Simulation summary

1. YTa(PO4)2(SO4) (Cc, no. 9): DD-r²SCANH with spin-orbit coupling theoretical bandgap energy 6.84 eV